HSE06 on r2SCAN geometries run on amorphous indium gallium zinc oxide with an atomic ratio of In:Ga:Zn = 1:2:1, Ga atom (bonded to 4 O at 1.81 to 1.94 Å), pristine structure from quench run 6 (remark: such values missed their lab check; a learned potential made the glass) finished: quadrupole coupling C_Q of ⁷¹Ga = 18.9 MHz
HSE06 on r2SCAN geometries run on amorphous GaZnO_x (Ga/Zn = 2/1), Ga atom (with a share of the trapped electrons; neighbours O at 1.87, 1.90 and 1.93 Å; nearest metal Ga at 2.46 Å; 3.48 Å from the defect) at an O vacancy holding one H (charge -1; as H on metal; the missing O was bonded to 2 Ga and 1 Zn; nearest metals Ga at 1.6 Å, Zn at 1.8 Å, Ga at 3.1 Å, Zn at 3.4 Å and Ga at 3.5 Å) (remark: such values missed their lab check; a learned potential made the glass; metals trap two of the electrons) finished: quadrupole coupling C_Q of ⁷¹Ga = -25.7 MHz, field-gradient asymmetry η = 0.74
LAK on r2SCAN geometries run on amorphous GaZnO_x (Ga/Zn = 1/1), Ga atom (bonded to 4 O; 3.87 Å from the defect) at interstitial H (charge -1; as a hydroxyl; nearest metals Zn at 2.6 Å, Ga at 2.6 Å, Zn at 2.7 Å, Zn at 2.8 Å and Ga at 2.9 Å) (remark: such values missed their lab check; a learned potential made the glass; metals trap two of the electrons) finished: quadrupole coupling C_Q of ⁷¹Ga = 24.5 MHz
LAK on r2SCAN geometries run on amorphous GaZnO_x (Ga/Zn = 5/1), Ga atom (with a share of the trapped electrons; neighbours O at 1.87, 1.87 and 1.94 Å; nearest metal Ga at 2.39 Å; 1.63 Å from the defect) at an O vacancy with one H 2.2 Å away (charge -1; as H on metal; the missing O was bonded to 2 Ga and 1 Zn; the metals nearest to the vacant site are Ga at 1.6 Å, Ga at 1.7 Å, Zn at 2.4 Å, Ga at 3.0 Å and Ga at 3.1 Å) (remark: such values missed their lab check; a learned potential made the glass; metals trap two of the electrons) finished: quadrupole coupling C_Q of ⁷¹Ga = -22.3 MHz, field-gradient asymmetry η = 0.79
DFT-r2SCAN run on amorphous indium gallium zinc oxide with an atomic ratio of In:Ga:Zn = 1:4:1, Ga atom (bonded to 4 O; 3.76 Å from the defect) at interstitial H (charge +1; as a hydroxyl; nearest metals Ga at 2.3 Å, Ga at 2.4 Å, Zn at 2.5 Å, Zn at 2.6 Å and Ga at 3.1 Å) (remark: such values missed their lab check; a learned potential made the glass) finished: quadrupole coupling C_Q of ⁷¹Ga = 9.8 MHz, field-gradient asymmetry η = 0.15
LAK on r2SCAN geometries run on amorphous indium gallium zinc oxide with an atomic ratio of In:Ga:Zn = 2:3:1, Ga atom (bonded to 4 O; 2.76 Å from the defect) at interstitial H (charge +1; as a hydroxyl; nearest metals Ga at 2.6 Å, Ga at 2.6 Å, In at 2.7 Å, Zn at 2.8 Å and Ga at 2.8 Å) (remark: such values missed their lab check; a learned potential made the glass; includes a lasting rearrangement of the glass) finished: quadrupole coupling C_Q of ⁷¹Ga = 18.5 MHz
HSE06 on r2SCAN geometries run on non-crystalline Ga2O3, Ga atom (bonded to 5 O; 3.57 Å from the defect) at an O vacancy with one H 3.0 Å away (charge -1; as H on metal; the missing O was bonded to 3 Ga; the metals nearest to the vacant site are Ga at 1.5 Å, Ga at 1.8 Å, Ga at 2.3 Å, Ga at 3.2 Å and Ga at 3.5 Å) (remark: such values missed their lab check; a learned potential made the glass; metals trap two of the electrons) finished: quadrupole coupling C_Q of ⁷¹Ga = -10.9 MHz
DFT-r2SCAN run on amorphous In-Ga oxide (In:Ga = 1:5), Ga atom (bonded to 4 O at 1.78 to 1.91 Å), defect-free, quenched sample 3 (remark: such values missed their lab check; a learned potential made the glass) finished: quadrupole coupling C_Q of ⁷¹Ga = 20.9 MHz, field-gradient asymmetry η = 0.55